optB88-vdW run on La6SnGe [P4/mmm], neutral Ge vacancy, 32-atom cell finished: density of states N(E) averaged over approximately EF ± 0.4 eV = 1.245 states/eV per atom
BEEF-vdW run on orthorhombic W2MoReS8 [#44] finished: density of states N(E) averaged over approximately EF ± 0.4 eV = 0.251 states/eV per atom
optB88-vdW run on Pt2Sn3 [P63/mmc], Cd substituting for Sn (10-fold site), 4.17% Cd finished: density of states N(E) averaged over approximately EF ± 0.4 eV = 0.344 states/eV per atom
DFT (r2SCAN) run on tetragonal RuPtGa2 [#123] finished: density of states N(E) averaged over approximately EF ± 0.4 eV = 0.289 states/eV per atom
DFT (r2SCAN) run on YRhPt2 [P4/mmm] finished: density of states N(E) averaged over approximately EF ± 0.4 eV = 0.817 states/eV per atom
GAM run on tetragonal Ti2MnPt2PdAl2 [#115], neutral Pt_Pd defect, supercell of 32 atoms finished: density of states N(E) averaged over approximately EF ± 0.4 eV = 0.581 states/eV per atom
rMS-RPBEl run on orthorhombic PdSi2P3 [#44], As_P defect (next to 2 Pd and 2 Si), sublattice concentration 1/15 finished: density of states N(E) averaged over approximately EF ± 0.4 eV = 0.133 states/eV per atom
DFT (r2SCAN) run on cubic TaMn4Ru [#216] (remark: doubtful: the average over energy may be far from the value at the Fermi level itself, and can even change the other way) finished: density of states N(E) averaged over approximately EF ± 0.4 eV = 1.115 states/eV per atom